DFT results

| Crystal | Symmetry | Case | Functional | Result | experiment |
|---|---|---|---|---|---|
| P | - | nanosheet | RPBE | lowest zone-centre optic mode frequency (negative when imaginary) 148.9 cm⁻¹ | - |
| In2PAs | P3m1, No. 156 | - | PET-OMAD-S (machine-learned potential) | V/N 27 Å³ per atom | - |
| CdHgZn2Te4 | I-4, No. 82 | +0.75% uniaxial strain parallel to [110] | Stillinger-Weber (force field) | V/N 31 Å³ per atom | - |
| trigonal Te | - | (0001)-plane biaxial strain: +1.6% | LDA | theoretical direct band gap 0.243 eV | unstrained Te (hexagonal, P3121): band gap 0.33 eV |